Calculated properties

formula; case; functional; remark; result
H/Si(001)-(2×1) with unrebonded SB-type steps; "reaction Ge2H6(g) + H* → GeH3* + GeH4(g) (exchange with a surface group; the molecule's Ge atom gives one of its own H atoms to the leaving group, and takes the surface's) at a surface Si atom at a step's edge, 4.73 nm² cell"; r2SCAN+rVV10; not checked against measurements; "adsorption energy before reaction (negative if bound) -0.32 eV; reaction energy (from the separated reactants to the separated products) 0.00 eV; reaction energy (from the separated reactants to the adsorbed products, before desorption) -0.20 eV; desorption energy of the gaseous product 0.20 eV"
α-quartz SiO2(0001) with 9.7 OH per nm², all in geminal Si(OH)2 pairs; etch step (*O)2SiF2 + HF(g) → (*O)SiF3 + *OH (HF breaking the Si-O back bond, with a neighbouring group of the surface as the proton's relay), 1.44 nm² cell; r2SCAN+rVV10; not checked against measurements; "adsorption energy before reaction (negative if bound) -0.57 eV; reaction energy (from the separated reactants to the product) -0.07 eV; reaction energy (from the separated reactants to the product, at the best site found) -0.45 eV"